First-principles data

| Formula | Space group | Theory | Result |
|---|---|---|---|
| LaSc3Ga4 | Pmma | r²SCAN | principal component of the electric field gradient at the lanthanum site 7.98 ×10²¹ V/m²; EFG asymmetry parameter η at the La site 0.33; La quadrupolar coupling constant CQ (absolute value) 39.8 MHz; highest pure quadrupole resonance frequency of lanthanum 8.43 MHz |
| VBrCl2 | #2 | r2SCAN+U+rVV10 | principal component of the electric field gradient at the bromine site -20.8 ×10²¹ V/m²; EFG asymmetry parameter η at the Br site 0.45; Br quadrupolar coupling constant CQ (absolute value) 155 MHz; highest pure quadrupole resonance frequency of bromine 80.2 MHz |
| PtAl4B | #141 | r²SCAN | principal component of the electric field gradient at the aluminum site 2.15 ×10²¹ V/m²; EFG asymmetry parameter η at the Al site 0.95; Al quadrupolar coupling constant CQ (absolute value) 7.62 MHz; highest pure quadrupole resonance frequency of aluminum 2.03 MHz; principal component of the electric field gradient at the boron site 0.23 ×10²¹ V/m²; EFG asymmetry parameter η at the B site 0.00 |
| BaAg3Si2 | #12 | r²SCAN | principal component of the electric field gradient at the barium site -4.21 ×10²¹ V/m²; EFG asymmetry parameter η at the Ba site 0.52; Ba quadrupolar coupling constant CQ (absolute value) 24.0 MHz; highest pure quadrupole resonance frequency of barium 12.5 MHz |
| K2HgPo2 | Ibam | r2SCAN+rVV10 | principal component of the electric field gradient at the potassium site 0.91 ×10²¹ V/m²; EFG asymmetry parameter η at the K site 0.57; K quadrupolar coupling constant CQ (absolute value) 1.32 MHz; highest pure quadrupole resonance frequency of potassium 0.696 MHz; principal component of the electric field gradient at the polonium site -74.3 ×10²¹ V/m²; EFG asymmetry parameter η at the Po site 0.01 |
| Tl6PuO12 | #148 | r²SCAN | principal component of the electric field gradient at the thallium site -29.7 ×10²¹ V/m²; EFG asymmetry parameter η at the Tl site 0.43 |
| Ba2AcSbO6 | R-3 | r²SCAN | principal component of the electric field gradient at the antimony site 0.087 ×10²¹ V/m²; EFG asymmetry parameter η at the Sb site 0.00; Sb quadrupolar coupling constant CQ (absolute value) 1.15 MHz; highest pure quadrupole resonance frequency of antimony 0.344 MHz; principal component of the electric field gradient at the oxygen site 6.21 ×10²¹ V/m²; EFG asymmetry parameter η at the O site 0.25 |
| La2Co2AlC | #71 | r²SCAN | principal component of the electric field gradient at the lanthanum site 12.2 ×10²¹ V/m²; EFG asymmetry parameter η at the La site 0.48; La quadrupolar coupling constant CQ (absolute value) 61.0 MHz; highest pure quadrupole resonance frequency of lanthanum 12.8 MHz; principal component of the electric field gradient at the cobalt site -4.08 ×10²¹ V/m²; EFG asymmetry parameter η at the Co site 0.84 |
| MnAsO2At | #11 | r²SCAN | principal component of the electric field gradient at the manganese site -4.35 ×10²¹ V/m²; EFG asymmetry parameter η at the Mn site 0.19; Mn quadrupolar coupling constant CQ (absolute value) 34.7 MHz; highest pure quadrupole resonance frequency of manganese 10.3 MHz; principal component of the electric field gradient at the arsenic site -22.9 ×10²¹ V/m²; EFG asymmetry parameter η at the As site 0.77 |
| Ba3Zr2O7 | I4/mmm | r²SCAN | principal component of the electric field gradient at the zirconium site -1.20 ×10²¹ V/m²; EFG asymmetry parameter η at the Zr site 0.00; Zr quadrupolar coupling constant CQ (absolute value) 5.11 MHz; highest pure quadrupole resonance frequency of zirconium 1.53 MHz |
| KNF6 | #166 | r²SCAN | principal component of the electric field gradient at the potassium site 0.97 ×10²¹ V/m²; EFG asymmetry parameter η at the K site 0.00; K quadrupolar coupling constant CQ (absolute value) 1.42 MHz; highest pure quadrupole resonance frequency of potassium 0.709 MHz; principal component of the electric field gradient at the nitrogen site -0.035 ×10²¹ V/m²; EFG asymmetry parameter η at the N site 0.00 |
| Fr2TlBr3 | #12 | r2SCAN+rVV10 | principal component of the electric field gradient at the thallium site 1.50 ×10²¹ V/m²; EFG asymmetry parameter η at the Tl site 0.56 |
| YFeIn4 | Cmcm | r²SCAN | principal component of the electric field gradient at the yttrium site 5.04 ×10²¹ V/m²; EFG asymmetry parameter η at the Y site 0.12; principal component of the electric field gradient at the iron site -3.83 ×10²¹ V/m²; EFG asymmetry parameter η at the Fe site 0.64 |
| Y5Mg4Cu | #123 | r²SCAN | principal component of the electric field gradient at the copper site -0.91 ×10²¹ V/m²; EFG asymmetry parameter η at the Cu site 0.00; Cu quadrupolar coupling constant CQ (absolute value) 4.87 MHz; highest pure quadrupole resonance frequency of copper 2.43 MHz |
| GaSiTe3 | #12 | r2SCAN+rVV10 | principal component of the electric field gradient at the gallium site -4.28 ×10²¹ V/m²; EFG asymmetry parameter η at the Ga site 0.02; Ga quadrupolar coupling constant CQ (absolute value) 17.7 MHz; highest pure quadrupole resonance frequency of gallium 8.84 MHz; principal component of the electric field gradient at the silicon site -0.31 ×10²¹ V/m²; EFG asymmetry parameter η at the Si site 0.99 |
| ErCu4Ag | #216 | r²SCAN | principal component of the electric field gradient at the erbium site 0.00 ×10²¹ V/m²; principal component of the electric field gradient at the copper site -4.01 ×10²¹ V/m²; EFG asymmetry parameter η at the Cu site 0.00; Cu quadrupolar coupling constant CQ (absolute value) 21.3 MHz; highest pure quadrupole resonance frequency of copper 10.7 MHz; principal component of the electric field gradient at the silver site 0.00 ×10²¹ V/m² |